Relaxed structures from a DFT study of the gas-phase protolysis Sc(acac)3 + HI → Sc(acac)2I + Hacac; Hacac: acetylacetone (enol), acac: acetylacetonate

They can include metastable forms and fragments. Learned potentials proposed many of the starting structures.

A free molecule (10 C, 14 H, 1 I, 4 O and 1 Sc atoms, singlet), relaxed in ωB97X-D3(BJ):
30
pbc="F F F"
Sc 0.299 -0.621 -0.456
C -2.034 1.706 -3.342
H -2.214 0.827 -3.981
H -2.936 1.851 -2.727
H -1.867 2.59 -3.971
C -0.868 1.41 -2.437
O -1.014 0.416 -1.65
C 0.29 2.204 -2.484
H 0.324 3.037 -3.186
C 1.399 1.979 -1.653
C 2.61 2.871 -1.737
H 2.812 3.294 -0.741
H 3.48 2.256 -2.013
H 2.486 3.682 -2.466
O 1.463 1.038 -0.793
C -2.793 -2.493 2.015
H -3.57 -1.722 1.899
H -2.992 -3.271 1.261
H -2.85 -2.931 3.02
C -1.449 -1.878 1.726
O -1.328 -1.319 0.585
C -0.421 -1.936 2.681
H -0.617 -2.433 3.63
C 0.846 -1.364 2.468
C 1.908 -1.445 3.533
H 2.773 -1.989 3.123
H 1.556 -1.946 4.444
H 2.249 -0.427 3.775
O 1.177 -0.754 1.398
I 1.283 -2.634 -1.921

The products' complex (15 C, 22 H, 1 I, 6 O and 1 Sc atoms, singlet), relaxed in ωB97X-D3(BJ):
45
pbc="F F F"
Sc 0.553 0.586 0.356
C 1.401 -3.01 -0.366
H 1.981 -2.613 0.485
H 1.823 -2.587 -1.289
H 1.47 -4.105 -0.375
C -0.007 -2.524 -0.192
O -0.251 -1.302 -0.383
C -1.039 -3.419 0.214
H -0.807 -4.476 0.335
C -2.307 -2.985 0.54
C -3.374 -3.911 1.032
H -4.271 -3.804 0.403
H -3.652 -3.621 2.057
H -3.039 -4.955 1.027
O -2.709 -1.734 0.472
C -3.561 1.593 1.525
H -4.027 2.376 2.137
H -3.703 0.614 2.01
H -4.054 1.544 0.542
C -2.084 1.81 1.325
O -1.5 0.975 0.563
C -1.436 2.882 1.967
H -2.032 3.54 2.598
C -0.069 3.167 1.818
C 0.54 4.352 2.52
H 1.286 3.979 3.239
H 1.074 4.972 1.784
H -0.206 4.959 3.049
O 0.734 2.474 1.108
C 4.523 -0.443 -1.252
H 4.527 -1.432 -0.767
H 5.118 0.229 -0.616
H 4.985 -0.516 -2.246
C 3.106 0.07 -1.304
O 2.511 0.164 -0.181
C 2.522 0.414 -2.533
H 3.113 0.297 -3.441
C 1.238 0.99 -2.636
C 0.719 1.427 -3.984
H -0.236 0.915 -4.18
H 0.509 2.507 -3.948
H 1.425 1.217 -4.799
O 0.465 1.193 -1.652
I 0.709 -0.662 2.842
H -1.967 -1.143 0.194

The reactants' complex (15 C, 22 H, 1 I, 6 O and 1 Sc atoms, singlet), relaxed in ωB97X-D3(BJ):
45
pbc="F F F"
Sc -0.331 0.539 -0.49
C 1.574 -3.343 -1.024
H 2.479 -3.036 -0.472
H 1.786 -3.234 -2.098
H 1.331 -4.387 -0.785
C 0.482 -2.392 -0.634
O 0.594 -1.198 -1.062
C -0.599 -2.827 0.165
H -0.612 -3.867 0.489
C -1.705 -2.021 0.463
C -2.881 -2.596 1.211
H -3.784 -2.491 0.59
H -3.044 -2.003 2.125
H -2.74 -3.651 1.477
O -1.811 -0.789 0.132
C 0.664 -0.454 3.841
H 0.104 -0.332 4.776
H 1.699 -0.1 3.966
H 0.739 -1.52 3.576
C 0.009 0.291 2.722
O 0.584 0.202 1.536
C -1.127 1.047 2.908
H -1.543 1.077 3.915
C -1.734 1.88 1.915
C -2.882 2.77 2.312
H -2.731 3.769 1.878
H -3.8 2.353 1.866
H -3.01 2.842 3.399
O -1.37 1.923 0.715
C -0.552 1.377 -4.719
H -1.342 2.143 -4.749
H -1.033 0.405 -4.911
H 0.189 1.582 -5.502
C 0.053 1.357 -3.34
O -0.773 1.134 -2.379
C 1.423 1.578 -3.165
H 2.039 1.724 -4.052
C 2.04 1.706 -1.896
C 3.511 1.983 -1.779
H 3.656 2.905 -1.195
H 3.958 1.162 -1.195
H 4.008 2.073 -2.754
O 1.403 1.609 -0.801
I 3.501 -0.963 1.48
H 1.58 -0.228 1.542
